Calculated properties

Au3Pr3Sb4 [I-43d] by r2SCAN+rVV10 → 5p-projected electron count per Sb site in the occupied bands 3.7, Sb 5p-band center vs. VBM (occupied states) -2.44 eV
Al3Y3Si [Imm2] by r2SCAN → 4d-projected electron count per Y site in the occupied bands 2.1, yttrium 4d band centre (filled states only, Fermi level at zero) -1.63 eV, 3p-projected electron count per Al site in the occupied bands 2.4, aluminum 3p band centre (filled states only, Fermi level at zero) -2.30 eV, 3p-projected electron count per Si site in the occupied bands 3.1, silicon 3p band centre (filled states only, Fermi level at zero) -3.12 eV
Zn3Au3Ti2 [R3m] by r2SCAN → 3d-projected electron count per Ti site in the occupied bands 3.2, titanium 3d band centre (filled states only, Fermi level at zero) -2.04 eV, 5d-projected electron count per Au site in the occupied bands 9.6, gold 5d band centre (filled states only, Fermi level at zero) -5.39 eV, 3d-projected electron count per Zn site in the occupied bands 10, zinc 3d band centre (filled states only, Fermi level at zero) -7.74 eV
Bi2Sn3AuCa3 [P-62m] by r2SCAN+rVV10 → 6s-projected electron count per Bi site in the occupied bands 1.8, bismuth 6s band centre (filled states only, Fermi level at zero) -11.18 eV, 6p-projected electron count per Bi site in the occupied bands 4.1, bismuth 6p band centre (filled states only, Fermi level at zero) -2.68 eV
Rh2SrBa3O9 [P-3m1] by r2SCAN → 5p-projected electron count per Ba site in the occupied bands 5.9, barium 5p band centre (filled states only, Fermi level at zero) -11.59 eV, 4d-projected electron count per Rh site in the occupied bands 6.7, rhodium 4d band centre (filled states only, Fermi level at zero) -4.45 eV, 2p-projected electron count per O site in the occupied bands 5.0, oxygen 2p band centre (filled states only, Fermi level at zero) -2.79 eV
Cs3AuO [P63/mmc] by r2SCAN+rVV10 → 5p-projected electron count per Cs site in the occupied bands 5.9, Cs 5p-band center vs. VBM (occupied states) -8.43 eV, 5d-projected electron count per Au site in the occupied bands 10, Au 5d-band center vs. VBM (occupied states) -2.66 eV, 2p-projected electron count per O site in the occupied bands 5.4, O 2p-band center vs. VBM (occupied states) -0.19 eV
NiMgSi [I4/mmm] by r2SCAN → 3d-projected electron count per Ni site in the occupied bands 9.0, nickel 3d band centre (filled states only, Fermi level at zero) -2.25 eV, 3p-projected electron count per Si site in the occupied bands 3.6, silicon 3p band centre (filled states only, Fermi level at zero) -3.50 eV
LaAcRh4 [F-43m] by r2SCAN → 5d-projected electron count per La site in the occupied bands 2.2, lanthanum 5d band centre (filled states only, Fermi level at zero) -2.65 eV, 4f-projected electron count per La site in the occupied bands 0.2, lanthanum 4f band centre (filled states only, Fermi level at zero) -1.75 eV, 6d-projected electron count per Ac site in the occupied bands 2.2, actinium 6d band centre (filled states only, Fermi level at zero) -2.65 eV
BaPa2N4 [Fd-3m] by r2SCAN → 2p-projected electron count per N site in the occupied bands 3.9, N 2p-band center vs. VBM (occupied states) -1.33 eV
IrAlCl6 [C2] by r2SCAN+rVV10 → 3p-projected electron count per Al site in the occupied bands 1.5, 5d-projected electron count per Ir site in the occupied bands 7.4, Ir 5d-band center vs. VBM (occupied states) -2.25 eV, 3p-projected electron count per Cl site in the occupied bands 5.3, Cl 3p-band center vs. VBM (occupied states) -3.44 eV
Fe2(C2O4)(HPO4)2·2H2O [P-1] by r2SCAN+U+rVV10 → 3p-projected electron count per P site in the occupied bands 1.1, P 3p-band center vs. VBM (occupied states) -5.18 eV, 2p-projected electron count per O site in the occupied bands 5.0, O 2p-band center vs. VBM (occupied states) -3.13 eV
Mg4RuIrSi2 [P-6m2] by r2SCAN → 4d-projected electron count per Ru site in the occupied bands 7.9, ruthenium 4d band centre (filled states only, Fermi level at zero) -2.12 eV, 5d-projected electron count per Ir site in the occupied bands 8.5, iridium 5d band centre (filled states only, Fermi level at zero) -3.12 eV, 3p-projected electron count per Si site in the occupied bands 3.3, silicon 3p band centre (filled states only, Fermi level at zero) -3.51 eV